DFT results

crystal, space group, theory, result
AgMnS2, P-1, DFT (r2SCAN), energy separation to the next valence band of the same spin 0.37 eV
GaAuU, P63/mmc, DFT (r2SCAN), average partial charge on uranium by Bader partitioning 1.17 e; average partial charge on gold by Bader partitioning -1.15 e; average partial charge on gallium by Bader partitioning -0.02 e
MnTaB2, Pnma, DFT (r2SCAN), magnitude of e²qQ/h at the Mn site 21.9 MHz; highest Mn NQR frequency 6.07 MHz
CrPtLi4O6, C2, DFT (r2SCAN), hole mass 2° off the a-axis 2.7 m_e; hole effective mass along the b axis 4.1 m_e; valence-band hole effective mass at an angle of 2° to the reciprocal axis c* 6.7 m_e